compound & symmetry & method & result \\
\hline
orthorhombic WCaBa$_{2}$N$_{4}$ & Pbca & DFT-r2SCAN & electron mass (along a) 0.68 m_e; electron mass (along c) 1.1 m_e; electron mass (along b) 4.7 m_e \\
monoclinic C$_{10}$H$_{16}$ClNO & P2$_{1}$ & r²SCAN+rVV10 & electron mass (along b) 1.6 m_e; electron mass (along a) 1.7 m_e \\